r²SCAN on HSE06 geometries predicts that the complex formed by Li at the Ga position and Si at the Ga position (LiGa–SiGa) in beta-Ga2O3 [C2/m] (charge state 0, total spin 1/2, Ga sites with CN = 4 (avg. Ga–O 1.84 Å) and CN = 4 (avg. 1.84 Å), point group ≈ C1) has a N↑ − N↓ summed over all Ga atoms of -0.02 electrons, a N↑ − N↓ summed over all Li atoms of -0.01 electrons, a N↑ − N↓ summed over all O atoms of 1.03 electrons and a N↑ − N↓ summed over all Si atoms of 0.00 electrons. DD-PBE0 on HSE06 geometries predicts that Mo at the Ga position (MoGa) in GaN (+1 charge state, spin-1, near-C_3v symmetry) has a N↑ − N↓ summed over all Ga atoms of 0.15 electrons, a N↑ − N↓ summed over all Mo atoms of 1.54 electrons and a N↑ − N↓ summed over all N atoms of 0.31 electrons.